Simulation summary

When güggenite (MgCu2O3) is calculated with DFT (PBE) (remark: doubtful), the net moment is 0.04 μB/atom.
We ran vdW-DF-cx on TiVO4(100) surface in No. 113 (film thickness 6.8 Å) and found that its net moment is 0.16 μB/atom.
We ran LDA (VWN) on AlVSe4 in No. 10 and found that its net moment is 0.00 μB/atom.
We ran DFT (PBE) on CoNiCu(11-20) surface in No. 156 (film thickness 6.3 Å) and found that its net moment is 0.80 μB/atom.
We ran DFT (PBEsol) on the (0001) surface of hcp Ni in P63/mmc (12.1 Å film) and found that its net moment is 0.65 μB/atom.
We ran DFT (PBE) on MnCoSeTe(11-20) surface in No. 156 (film thickness 8.0 Å) (remark: doubtful) and found that its net moment is 1.00 μB/atom.
When Li2CrO3(010) surface in No. 9 (film thickness 4.2 Å) is calculated with DFT (PBE), the net moment is 0.33 μB/atom.
When RuRh2Co2(110) surface in No. 139 (film thickness 7.5 Å) is calculated with DFT (PBEsol), the net moment is 0.75 μB/atom.
We ran WC on the (110) surface of CrCo2Al in Fm-3m (8.0 Å film) (remark: doubtful) and found that its net moment is 0.39 μB/atom.
We ran DFT (PBEsol) on Fe5Ni2(100) surface in No. 12 (film thickness 4.1 Å) and found that its net moment is 2.13 μB/atom.
We ran DFT (PBEsol) on the (001) surface of rutile VO2 in P42/mnm (7.1 Å film) and found that its net moment is 0.20 μB/atom.
When B2 HfCo(110) surface (film thickness 11.2 Å) is calculated with PW91, the net moment is 0.16 μB/atom.
We ran DFT (LDA) on NiPd(11-20) surface in No. 166 (film thickness 7.9 Å) and found that its net moment is 0.53 μB/atom.
When Li2MnCoAs2(001) surface in No. 115 (film thickness 18.7 Å) is calculated with DFT (PBE) (remark: doubtful), the net moment is 0.26 μB/atom.
We ran revPBE on fcc Co(001) surface (film thickness 8.7 Å) and found that its net moment is 1.73 μB/atom.
We ran DFT (PBEsol) on NbV3O8 in No. 10 and found that its net moment is 0.33 μB/atom.